Calculated properties

Compound	Space group	System	Method	Result
Er3RuC4	Immm	-	r2SCAN meta-GGA	K0 171 GPa
CdSb4O9	P2/c	-	r2SCAN meta-GGA	magnetization M 0.0 Bohr magnetons per atom
YHf3Ir2	Pmc21	-	r2SCAN meta-GGA	volumetric mass density 13.36 g/cc; decomposition energy (negative if stable) 22 meV per atom; atomisation energy per atom 7.05 eV per atom; density of states at the Fermi level 0.80 per eV per atom
Ru2Si	Pnma	-	G0W0 from r2SCAN	excited-electron lifetime at 2 eV from one-shot GW 4.6 fs; mean free path for inelastic scattering of 2 eV electrons at the G0W0 level 1.6 nm; mean free path for inelastic scattering of 5 eV electrons at the G0W0 level 1.1 nm; hot-hole lifetime at 2 eV (G0W0) 3.4 fs; inelastic scattering length of holes at 2 eV in the G0W0 approximation 0.8 nm
CuCo2O4	I41/amd	-	r2SCAN+U	max. atomic moment 0.63 μB
MnGa2	P4/mmm	-	Meep, on r2SCAN	ER of the wire-grid polarizer (WGP) at 248 nm 32.0 dB; transmission of the wire grid at 248 nm 49 %
Al2GeSe	I-42d	-	r2SCAN meta-GGA	κL along a at 300 K (BTE, r2SCAN) 22.81 W/mK; lattice thermal conductivity along the b axis at 300 K (BTE, r2SCAN) 22.81 W/mK; κL along c at 300 K (r2SCAN-BTE) 21.65 W/mK; phonon mean-free-path at a normalised accumulated thermal conductivity of 0.5 at 300 K (Peierls–Boltzmann equation, r²SCAN) 226.1 nm; directionally averaged lattice thermal conductivity κl at 300 K for a monoisotopic composition (Peierls–Boltzmann equation, r2SCAN) 23.86 W/mK; four-phonon scattering fraction for heat-carrying modes at 300 K from the Boltzmann transport equation with r2SCAN 9.4 %
Mg7Al22O40	Cm	-	AMSET (on r2SCAN's bands)	μn (photodiode) 129.2 cm2/V·s; μh (photodiode) 9.3 cm2/V·s
antiperovskite Sr3SbN	Pm-3m	gap: G0W0, wavelength: 193, thickness: 500	an independent-particle absorption spectrum (r2SCAN, shifted to G0W0's gap)	theoretical offset of the absorption edge above Eg 0.05 eV; refractive index at 193 nm 0.72; Δn(193 nm) 0.000
Mo5GaC2	Immm	-	r2SCAN meta-GGA	magnetization M 0.0 Bohr magnetons per atom
LaLuAl4	F-43m	-	r2SCAN+rVV10	modulus of rigidity (G) 48 GPa; elastic modulus (E) 119 GPa
Ge2Te3	P-31m	-	r2SCAN meta-GGA	K0 23 GPa
ScV2O6	P21/c	-	r2SCAN+U	modulus of rigidity (G) 67 GPa; elastic modulus (E) 176 GPa
LaY3S6	R-3	-	r2SCAN+rVV10	atomic volume 27 Å^3/atom
SrYScTe4	P2/m	-	HSE06 hybrid DFT	theoretical bandgap energy 1.0 eV
TiNb3C4	Cmmm	-	DFT (PBEsol)	atomic volume 11 Å^3/atom